{"compound": "TaHfO3N", "space_group": "P21, #4", "method": "DFT (r2SCAN)", "net moment [μB/atom]": 0.00}